First-principles data

- (01-13) Ta3ScN4 surface (#164): r2SCAN E_vac − EF 3.48 eV
- LiZrNbN3 (Cmcm), (001) surface: PBEsol γ_surf 1.26 J m⁻²
- NbMo2O8 (P21/m): r²SCAN+rVV10 (remark: the magnetic order is undecided) maximum atomic magnetic moment μ_max 0.34 μ_B, magnetisation μ0M 0.00 T, absolute value of the spin polarization at EF 0.00 %, energy of the lowest non-ferromagnetic order relative to the ferromagnetic state -4 meV per magnetic atom
- (201) RuCo2SmB2 surface (#65): r2SCAN γ_surf 2.17 J m⁻²
- CdZnBe3S5 (P21): HSE06 calculated smallest direct band-gap energy Eg,dir 4.41 eV
- CuGa3O5 (C2/m): r²SCAN+U+rVV10 volume per atom 10.8 Å3/atom
- (10-12) ZrCe2N3 surface (#164): r2SCAN adsorption energy E_ads of N at the r2SCAN level -0.59 eV
- (11-1) V4TlSe6S2 surface (#8): r2SCAN γ_surf 0.23 J m⁻²
- Al2ScGe2 (#164): r2SCAN calculated energy gap 0.00 eV
- Au4Ag2Pd3 (#157): r2SCAN volume per atom 16.6 Å3/atom
- Sc5ZrN4 (P2/m), (101) surface: r²SCAN+rVV10 γ_surf 1.61 J m⁻²
- V2W2O11 (Pbam): r2SCAN modulus of elasticity in shear 26 GPa, Young's modulus 62 GPa
- In19As14Te7 (#157): r²SCAN+rVV10 ρ_calc 5.59 g/cm3, E_hull (compound itself excluded from the hull) 40 meV per atom
- RbSr7Cu4As7O32S (#6): r²SCAN+U volume per atom 15.6 Å3/atom
- thortveitite-type lutetium disilicate: r2SCAN hole self-trapping energy 0.83 eV, energy of the self-trapped hole level above the valence band maximum 2.26 eV, energy level above the VBM of a hole self-trapped on O 2.26 eV
- La2NiBi (Pnma), (102) surface, no spin: PBEsol γ_surf 0.90 J m⁻²
- (001) Ra2P2S6 surface (#2): r²SCAN+rVV10 E_vac − E_VBM 5.66 eV
- ZrCs2Te3O12 (#166): r2SCAN ΔEf -1.78 eV atom⁻¹
- (CH4)12(CSe2) (#5): r²SCAN+rVV10 magnetic moment per atom 0.00 μ_B/atom
- ZnSeCl (#2): r²SCAN+rVV10 volume per atom 23.8 Å3/atom
- Th2BaNa2N4 (#166): HSE06 calculated energy gap 1.60 eV
- CuNO3 (cuprous nitrate) (#9), (11-2) facet: r²SCAN+U+rVV10 γ_surf 0.35 J m⁻²
- (130) Ti5Hf4Sr6O24 surface (#8): r2SCAN (remark: perhaps lowered by a distortion) γ_surf 1.21 J m⁻²
- Ba2Sr6LaAsS8 (P42/mnm): HSE06 calculated energy gap 1.51 eV